Computed values

DFT-LDA gives trigonal La3In2Ga [P-3m1, #164] (+1.6% biaxial strain in the (11-20) plane) a calculated band gap of 0.00 eV. N12 gives rhombohedral In7NAs6 [R3m, #160] (+1.6% biaxial strain in the (0001) plane, other dimensions held) a calculated band gap of 0.00 eV. WC predicts that LaYO3 [Imma] (-2% biaxial strain in the (100) plane) has a calculated band gap of 3.90 eV. HSEsol predicts that monoclinic Au2Ag2Ga [C2/c, #15] has a calculated band gap of 0.00 eV. DFT (PBEsol) gives hexagonal CuMoF6 [P63/mmc, #194] a calculated band gap of 0.00 eV. DFT (PBEsol) predicts that orthorhombic Ga4AlAs3Sb2 [Imm2, #44] (+0.75% biaxial strain in the (100) plane) (remark: doubtful: the gap is so narrow that the bands may be crossed or inverted) has a calculated band gap of 0.07 eV. DFT (r2SCAN) predicts that brownmillerite Sr2In2O5 [Ima2, #46] (-1.5% uniaxial strain along [010], other dimensions held) has a calculated band gap of 1.47 eV. WC predicts that kyanite (Al2SiO5) [P-1, #2] (-1.6% uniaxial strain along [100]) has a calculated band gap of 5.76 eV. In the lab, unstrained Al2SiO5 (kyanite, P-1) shows a band gap of 9.4 eV (300 K, normal-incidence specular reflectance). DD-r2SCANH predicts that monoclinic K2CN2 [C2/m, #12] has a calculated band gap of 6.40 eV. hybrid DFT (HSE06) gives stannite Cu2ZnSiTe4 [I-42m, #121] (+2.4% biaxial strain in the (001) plane, other dimensions held) a calculated band gap of 1.01 eV. Measurements on unstrained Cu2ZnSiTe4 (stannite, I-42m) find a band gap of 1.47 eV (300 K, direct). DFT (PBEsol) gives CaLaIr4As4 [P4/mmm] (+4.5% biaxial strain in the (001) plane) a calculated band gap of 0.00 eV. DSH predicts that tetragonal Pb2ZrO4 [I4/mmm, #139] (on the lattice of Ba2ZrO4) has a calculated band gap of 3.04 eV.